LDA predicts that a Pb_Te^{0} center in PbCdTe2 (lead cadmium telluride) in R-3m (28-atom supercell, elemental reference states) has a formation energy of 1.42 eV. GGA-PBEsol gives a neutral Au-on-Hf antisite (next to 2 Ag, 9 Al, 1 Au and 4 Hf) in Hf4AuAgAl6 in C2/m (36-atom cell, from the pure elements) a formation energy of 0.80 eV. GGA-PBEsol gives a v_N^{0} center (site 6 of 8) in SiGe5N8 in Pm (28-atom supercell, elemental reference states) (remark: doubtful) a formation energy of 2.98 eV. LDA gives a v_Ga^{0} center (site 1 of 2) in InGaAlN3 (indium gallium aluminum nitride) in P3m1 (36-atom supercell, elemental reference states) (remark: doubtful: it includes the strain energy of another functional's geometry) a formation energy of 7.58 eV. r²SCAN gives a Li_i^{0} center in cristobalite-like BPO4 (30-atom supercell, elemental reference states) a formation energy of 2.83 eV. PET-OMat-S (machine-learned potential) predicts that a v_Ru^{0} center in intermetallic LiRuIn2 in Fm-3m (32-atom supercell, elemental reference states) has a formation energy of -0.31 eV. revPBE+D3(BJ) predicts that a v_P^{0} center (site 2 of 2) in Al6P3As2Sb in C2 (36-atom supercell, elemental reference states) (remark: doubtful: it includes the strain energy of another functional's geometry) has a formation energy of 4.22 eV. GGA-PBE gives a Se_S^{0} center in W2SSe3 in P3m1 (24-atom supercell, elemental reference states) (remark: doubtful: it includes the strain energy of another functional's geometry) a formation energy of 0.46 eV. GGA-PBE predicts that a neutral Zn-on-Sn antisite in spinel Zn2SnO4 in Fd-3m (28-atom cell, from the pure elements) (remark: doubtful) has a formation energy of 3.07 eV. GGA-PBEsol gives a neutral P-on-As antisite (site 1 of 2) in Al5P2As3 in Imm2 (30-atom cell, from the pure elements) a formation energy of -0.26 eV. MACE-MPA-0 (machine-learned potential) predicts that a v_Mo^{0} center (site 2 of 2) in WMo3N4 (tungsten molybdenum nitride) in P-6m2 (32-atom supercell, elemental reference states) has a formation energy of 0.44 eV. r²SCAN gives a Cu_i^{0} center in AgFeMo2O8 (silver iron molybdenum oxide) in P2 (24-atom supercell, elemental reference states) (remark: not the ground state; doubtful: it includes the strain energy of another functional's geometry) a formation energy of 0.94 eV. LDA gives a neutral Sb vacancy (site 2 of 2) in Ga3AlAs2Sb2 in P3m1 (32-atom cell, from the pure elements) a formation energy of 2.29 eV. PET-OMat-S (machine-learned potential) predicts that a neutral Cd vacancy in Cd4Se3S in P-43m (32-atom cell, from the pure elements) has a formation energy of 3.39 eV. optB88-vdW gives a v_N^{0} center (next to 3 Mo and 3 Ta) in WMo2TaN4 (tungsten molybdenum tantalum nitride) in P-6m2 (32-atom supercell, elemental reference states) (remark: doubtful: it includes the strain energy of another functional's geometry) a formation energy of 3.47 eV. r²SCAN gives a Zr_Ti^{0} center (site 1 of 2) in ZrTi3Si8 (zirconium titanium silicide) in Cm (24-atom supercell, elemental reference states) (remark: doubtful: it includes the strain energy of another functional's geometry) a formation energy of 0.10 eV. LDA gives a neutral S-on-Mo antisite in 2H-MoS2 in P63/mmc (24-atom cell, S-rich) (remark: doubtful: it includes the strain energy of another functional's geometry) a formation energy of 2.47 eV. PET-OMAD-S (machine-learned potential) gives a v_Ge^{0} center in Ge2As2Te5 in P-3m1 (36-atom supercell, elemental reference states) (remark: doubtful: it includes the strain energy of another functional's geometry) a formation energy of 0.53 eV. GGA-PBE predicts that a v_Ta^{0} center (site 1 of 2) in TiWTaC3 (titanium tungsten tantalum carbide) in Pm (24-atom supercell, elemental reference states) has a formation energy of 4.30 eV. PW91 predicts that a neutral Ta vacancy in TaNbAsP in Imm2 (36-atom cell, from the pure elements) (remark: doubtful: it includes the strain energy of another functional's geometry) has a formation energy of 3.63 eV. GGA-PBEsol gives a neutral Al vacancy (site 4 of 4) in InGaAl4N6 in Cm (36-atom cell, from the pure elements) a formation energy of 9.22 eV. PET-OMAD-S (machine-learned potential) gives a Hf_Ti^{0} center in Hf3TiN4 (hafnium titanium nitride) in Pm-3m (32-atom supercell, elemental reference states) a formation energy of -0.04 eV. WC predicts that a Si_Se^{0} center in a sheet of HgSiCSe (biaxial strain ε∥ = +1.5%, cell size 36 atoms, pure-element references) (remark: doubtful: it includes the strain energy of another functional's geometry) has a formation energy of 0.71 eV. PBE+D3 predicts that a Ga_i^{0} center in InGaSSe in P-6m2 (32-atom supercell, elemental reference states) (remark: doubtful: it includes the strain energy of another functional's geometry) has a formation energy of 1.37 eV. GGA-PBEsol gives an Al_Eu^{0} center in intermetallic EuAl2 in Fd-3m (24-atom supercell, Al-rich conditions) a formation energy of 0.42 eV. LDA predicts that a v_Cd^{0} center in wurtzite CdS (36-atom supercell, Cd-rich conditions) (remark: doubtful: it includes the strain energy of another functional's geometry) has a formation energy of 4.33 eV. r²SCAN gives a v_Sn^{0} center (next to 1 S and 5 Se) in Zr2Sn2S3Se5 in P1 (24-atom supercell, elemental reference states) (remark: doubtful: it includes the strain energy of another functional's geometry) a formation energy of 3.96 eV. SevenNet-0+D3(BJ) (machine-learned potential) predicts that a v_Cl^{0} center in Sr2NCl in R-3m ((0001) biaxial strain ε = +1%, 28-atom cell, relative to the pure elements) has a formation energy of 4.72 eV. LDA predicts that a Sc_Mg^{0} center in spinel MgSc2S4 (28-atom supercell, elemental reference states) (remark: doubtful: the cell isn't fully relaxed) has a formation energy of -0.74 eV. GGA-PBE gives a neutral Se-on-S antisite in Pb2SSe in Pmmm (under +0.75% of biaxial strain in the (100) plane ({110} on the underlying cubic axes), 32-atom cell, from the pure elements) a formation energy of -0.07 eV. MACE-MPA-0 (machine-learned potential) gives a v_Li^{0} center (next to 12 Li) in intermetallic Li4Sr in P6_3/mmc (30-atom supercell, Li-rich conditions) a formation energy of 0.33 eV. rVV10 gives a v_Te^{0} center (site 7 of 7) in GeBi3SbTe7 in P3m1 (36-atom supercell, elemental reference states) (remark: doubtful) a formation energy of 1.65 eV.